r²SCAN gives Ba2PtNiO6 [Fm-3m, No. 225] a density of electronic states g(E) within roughly 0.2 eV on either side of the Fermi level of 0.428 states/eV per atom, a spin polarization ratio near the Fermi energy of -98.54 % and a highest spin moment of any atom of 1.730 Bohr magnetons.
PBEsol+SOC predicts that Rh3Ag2In [P4/mmm] has a density of electronic states g(E) within roughly 0.2 eV on either side of the Fermi level of 1.203 states/eV per atom, a highest spin moment of any atom of 0.766 Bohr magnetons and a magnitude of the largest atomic orbital magnetic moment of 0.126 Bohr magnetons.
PBEsol gives Al5Sc3 [Cmmm, No. 65] a density of electronic states g(E) within roughly 0.2 eV on either side of the Fermi level of 0.579 states/eV per atom, an arithmetic mean of the Voigt and Reuss shear moduli of 57.23 GPa, a Young's modulus E in the Hill approximation of 140.0 GPa, an isotropic Poisson ratio (VRH) of 0.223, a polycrystalline longitudinal elastic wave velocity vl of 7.208 km/s and an isotropic aggregate VS of 4.303 km/s.
PBEsol gives beta-CoGa (-0.75% biaxial strain in the (111) plane) a density of electronic states g(E) within roughly 0.2 eV on either side of the Fermi level of 0.688 states/eV per atom, an average electron speed at the Fermi level of 2.659 10⁵ m/s, an energy relative to the unstrained structure of 2.023 meV/atom and an average in-plane normal stress (+ tensile, − compressive) of -3.076 GPa.
LDA predicts that Nb5Pb [Cmmm, No. 65] (+1% biaxial strain in the (010) plane) has a density of electronic states g(E) within roughly 0.2 eV on either side of the Fermi level of 0.877 states/eV per atom.
LDA predicts that Fe [Fm-3m, No. 225] has a density of electronic states g(E) within roughly 0.2 eV on either side of the Fermi level of 1.522 states/eV per atom, an average electron speed at the Fermi level of 3.957 10⁵ m/s and a highest spin moment of any atom of 0.052 Bohr magnetons. Experimentally, Fe (γ (fcc), Fm-3m) has an ordered moment of 0.7 μB (for Fe, approximate, metastable γ-Fe at low temperature).
HSE06 gives CaBiSeS [R3m, No. 160] a density of electronic states g(E) within roughly 0.2 eV on either side of the Fermi level of 0.457 states/eV per atom and an average electron speed at the Fermi level of 4.850 10⁵ m/s.
r²SCAN predicts that UCo2Si2 [P4/nmm, No. 129] (remark: doubtful: the cell isn't fully relaxed) has a density of electronic states g(E) within roughly 0.2 eV on either side of the Fermi level of 0.946 states/eV per atom, a spin polarization ratio near the Fermi energy of 24.24 % and a highest spin moment of any atom of 1.806 Bohr magnetons.
PBEsol gives TiHfN2 [R-3m] a density of electronic states g(E) within roughly 0.2 eV on either side of the Fermi level of 0.386 states/eV per atom and an average electron speed at the Fermi level of 6.618 10⁵ m/s.
TM predicts that CoNiMn2 [P-6m2, No. 187] (on the lattice of CoNiPt2) has a density of electronic states g(E) within roughly 0.2 eV on either side of the Fermi level of 0.869 states/eV per atom, a spin polarization ratio near the Fermi energy of -53.24 % and a highest spin moment of any atom of 3.576 Bohr magnetons.
MS0 predicts that Gd2NBi [P4/nmm] has a density of electronic states g(E) within roughly 0.2 eV on either side of the Fermi level of 0.088 states/eV per atom, a spin polarization ratio near the Fermi energy of 75.80 % and a highest spin moment of any atom of 6.887 Bohr magnetons.
HSE12s gives Ca3CuN2O [P4/mmm, No. 123] (+3% uniaxial strain along [001], other dimensions held) a density of electronic states g(E) within roughly 0.2 eV on either side of the Fermi level of 0.443 states/eV per atom, an energy relative to the unstrained structure of 8.988 meV/atom and a longitudinal stress in uniaxial tension (+) or compression (−) of 6.087 GPa.
PBEsol+SOC predicts that NiW [Pm-3m, No. 221] (on the lattice of NiMn) has a density of electronic states g(E) within roughly 0.2 eV on either side of the Fermi level of 1.186 states/eV per atom and a highest spin moment of any atom of 0.000 Bohr magnetons.
r²SCAN gives TaNbV2S6 [R3, No. 146] a density of electronic states g(E) within roughly 0.2 eV on either side of the Fermi level of 0.500 states/eV per atom.
HSE06 gives γ-TiAl [P4/mmm] a density of electronic states g(E) within roughly 0.2 eV on either side of the Fermi level of 0.552 states/eV per atom and an average electron speed at the Fermi level of 5.437 10⁵ m/s.
LDA predicts that BaTi2HfO6 [P4/mmm, No. 123] has a density of electronic states g(E) within roughly 0.2 eV on either side of the Fermi level of 0.461 states/eV per atom.
PBEsol gives rocksalt NbC [Fm-3m, No. 225] (+1.12% shear strain between [110] and [001]) (remark: doubtful: the differences between the cells may be largely numerical noise or rounding) a density of electronic states g(E) within roughly 0.2 eV on either side of the Fermi level of 0.359 states/eV per atom and an average electron speed at the Fermi level of 8.161 10⁵ m/s.
SG4 predicts that Sc3NiGa3Ge2 [P-62m, No. 189] has a density of electronic states g(E) within roughly 0.2 eV on either side of the Fermi level of 0.508 states/eV per atom.
PBEsol predicts that Co3Cu3Sn2 [Pmmm, No. 47] (+2% uniaxial strain along [010], other dimensions held) has a density of electronic states g(E) within roughly 0.2 eV on either side of the Fermi level of 1.038 states/eV per atom, a spin polarization ratio near the Fermi energy of -46.41 %, a highest spin moment of any atom of 0.949 Bohr magnetons, an energy relative to the unstrained structure of 3.393 meV/atom and a longitudinal stress in uniaxial tension (+) or compression (−) of 3.651 GPa.
PBEsol gives TiNb2Ir4Al [R-3m, No. 166] a density of electronic states g(E) within roughly 0.2 eV on either side of the Fermi level of 0.732 states/eV per atom.
SCAN gives Y2Pt4ZnGa3 [P-4m2, No. 115] a density of electronic states g(E) within roughly 0.2 eV on either side of the Fermi level of 0.391 states/eV per atom.
TPSS gives Sr2CuGa [R3m, No. 160] a density of electronic states g(E) within roughly 0.2 eV on either side of the Fermi level of 0.846 states/eV per atom and an average electron speed at the Fermi level of 3.037 10⁵ m/s.
LDA predicts that Np2Pd2In [P4/mbm, No. 127] (remark: not the ground state) has a density of electronic states g(E) within roughly 0.2 eV on either side of the Fermi level of 3.766 states/eV per atom, a spin polarization ratio near the Fermi energy of 84.15 % and a highest spin moment of any atom of 3.596 Bohr magnetons.
HSE06 gives VTaSiC3 [P3m1, No. 156] (+0.5% uniaxial strain along [1-100]) a density of electronic states g(E) within roughly 0.2 eV on either side of the Fermi level of 0.314 states/eV per atom.